Simulation summary

* Nb(OH) + O⁺ + 2e⁻ channel in the electron ionization of gas-phase NbO(OH): B2GP-PLYP-D3(BJ)//ωB97X-D3(BJ) (remark: not checked against measurements) 0 K thermochemical threshold energy 21.35 eV
* PF2 on Al/Ni-terminated NiAl(110): rev-vdW-DF2 net Bader charge of the adsorbate -0.47 e, ΔΦ_ads at an area of 0.94 nm² per adsorbate 0.32 eV, highest harmonic vibrational frequency of the adsorbate 750 cm⁻¹
* ZrN [Fm-3m, no. 225], 1/6[-1-12](111) slip: r²SCAN magnitude of the slip vector 1.872 angstrom
* gas-phase reaction Si(CH3)3(OH) → Si(CH2)(CH3)2(OH) + H: RPBE//PBE0-D3(BJ) (remark: not checked against measurements) reaction enthalpy Δ_rH at T = 298 K 398.3 kJ mol⁻¹
* amorphous In-Ga-Zn oxide (In:Ga:Zn = 1:3:2), O atom (bonded to 1 In and 2 Ga at 1.84 to 2.17 Å), defect-free, quenched sample 7: LAK on r2SCAN geometries (remark: such values missed their lab check; a learned potential made the glass) ¹⁷O C_Q 4.86 MHz
* electron-induced dipolar dissociation (DD) of an isolated As(CF3) molecule into As⁺ and [CF3]⁻: CCSD(T)//ωB97X-D3(BJ) (remark: not checked against measurements; an atom's spin-orbit lowering may be too small) 0 K thermochemical threshold energy 10.27 eV
* ZrAs [Fm-3m]: r2SCAN + Boltzmann transport with electron-phonon scattering (remark: this method missed its lab check on Hall coefficients for a constant mean free path; the lattice has imaginary phonons at 295 K in one or more functionals; the phonons aren't converged) ordinary R_H at 295 K (low-field limit, negative if electron-like) -5.55 ×10⁻¹⁰ m³/C, phonon-limited Hall mobility μ_H at 295 K 12 cm²/Vs
* gas-phase reaction Ru(C2H5)Cp(CO) + Si(OH)3(Si(OH)3) → Ru(Si(OH)3)2(C2H5)Cp(CO), second reactant: a molecular model of an oxygen vacancy, which is an Si-Si bond; surface modeled: silica: ωB97X-D3(BJ) singlet TS entropy relative to isolated reactants (T = 298 K, p = 1 bar) -218.3 J/(mol K), zero-point energy of the singlet transition state relative to the separated reactants 10.7 kJ mol⁻¹